BaMg2P2 [No. 164] / r2SCAN / energy relative to the I4/mmm phase: -28.90 meV/atom
PdCu3 [No. 194] / MEAM (force field) / energy relative to the I4/mmm phase: 6.39 meV/atom
MoNi3 [Pm-3n] / rSCAN / energy relative to the I4/mmm phase: 23.52 meV/atom
L12 TiAl3 [No. 221] / WC (remark: doubtful: it includes the strain energy of another functional's geometry) / energy relative to the I4/mmm phase: 26.76 meV/atom
BaMg2Sb2 [No. 15] / TPSSh (remark: doubtful: it includes the strain energy of another functional's geometry) / energy relative to the I4/mmm phase: 55.27 meV/atom
NiCu3 [P4/mmm] / LDA (remark: doubtful: it includes the strain energy of another functional's geometry) / energy relative to the I4/mmm phase: 0.60 meV/atom
RbCuS [Cmcm] / LDA+U (remark: doubtful: it includes the strain energy of another functional's geometry) / energy relative to the I4/mmm phase: -18.10 meV/atom
Pt2CuIn [Pmmm] / HISS+SOC (remark: doubtful: it includes the strain energy of another functional's geometry) / energy relative to the I4/mmm phase: 61.95 meV/atom
TaPt2 [No. 63] / PET-OMat-S (machine-learned potential) (remark: doubtful) / energy relative to the I4/mmm phase: 1.63 meV/atom